Crystal, Space group, Case, Theory, Remark, Result
TaAs2, C2/m, H at an interstitial site, r²SCAN, -, binding energy of an extra hydrogen atom to the host lattice -0.92 eV; change in cell volume induced by one extra hydrogen atom 3.5 Å3; change in the cell's net magnetic moment due to a single hydrogen interstitial 0.00 Bohr magnetons
Sc2Au2InSn, P-4m2, interstitial H, r²SCAN, -, binding energy of an extra hydrogen atom to the host lattice -0.34 eV; change in cell volume induced by one extra hydrogen atom 2.0 Å3; change in the cell's net magnetic moment due to a single hydrogen interstitial 0.00 Bohr magnetons
LaRh2P2, I4/mmm, interstitial H, r²SCAN, -, binding energy of an extra hydrogen atom to the host lattice -1.00 eV; change in cell volume induced by one extra hydrogen atom 8.0 Å3; change in the cell's net magnetic moment due to a single hydrogen interstitial 0.06 Bohr magnetons
CoNi3Si6P2, R-3m, interstitial H, r²SCAN, in a cell of 12 atoms, binding energy of an extra hydrogen atom to the host lattice -1.03 eV; change in cell volume induced by one extra hydrogen atom 11.2 Å3
Be2GeSiAs4, I-4, H at an interstitial site, r2SCAN+rVV10, -, binding energy of an extra hydrogen atom to the host lattice -1.88 eV; change in cell volume induced by one extra hydrogen atom 8.1 Å3
hexagonal Mg2Ni, -, H at an interstitial site, r²SCAN, -, binding energy of an extra hydrogen atom to the host lattice 0.38 eV; change in cell volume induced by one extra hydrogen atom 4.6 Å3; change in the cell's net magnetic moment due to a single hydrogen interstitial 0.00 Bohr magnetons
ZrZnGa2, P42/mmc, interstitial H, r²SCAN, -, binding energy of an extra hydrogen atom to the host lattice -0.89 eV; change in cell volume induced by one extra hydrogen atom 3.6 Å3; change in the cell's net magnetic moment due to a single hydrogen interstitial 0.00 Bohr magnetons
NiSi2, Fm-3m, interstitial H, GGA-PBEsol, -, binding energy of an extra hydrogen atom to the host lattice -1.30 eV; change in cell volume induced by one extra hydrogen atom -0.3 Å3; change in the cell's net magnetic moment due to a single hydrogen interstitial 0.00 Bohr magnetons
TiTaCN, P4/mmm, H at an interstitial site, r²SCAN, -, binding energy of an extra hydrogen atom to the host lattice -2.22 eV; change in cell volume induced by one extra hydrogen atom 3.6 Å3
Mn2Si(P2O7)2, C2/c, H at an interstitial site, r2SCAN+U, -, binding energy of an extra hydrogen atom to the host lattice -2.51 eV; change in cell volume induced by one extra hydrogen atom 5.5 Å3; change in the cell's net magnetic moment due to a single hydrogen interstitial 1 Bohr magnetons
Ti2Os3Si, Immm, interstitial H, r²SCAN, -, binding energy of an extra hydrogen atom to the host lattice -0.96 eV; change in cell volume induced by one extra hydrogen atom 3.0 Å3; change in the cell's net magnetic moment due to a single hydrogen interstitial 0.00 Bohr magnetons
CaPd2As2, Pccn, interstitial H, r²SCAN, -, binding energy of an extra hydrogen atom to the host lattice -0.78 eV; change in cell volume induced by one extra hydrogen atom 5.8 Å3; change in the cell's net magnetic moment due to a single hydrogen interstitial 0.00 Bohr magnetons